Nb5Ag (No. 65), uniaxial strain ε = +3% along [100]
functional: vdW-DF
average DOS within approximately ±0.2 eV of the Fermi level: 1.014 states/eV per atom
ΔE vs. the undeformed cell: 6.265 meV/atom
uniaxial stress σ (positive in tension): 3.314 GPa

La6MoS12 (R-3)
functional: r²SCAN
remark: doubtful
electron band mass: 1.14 m0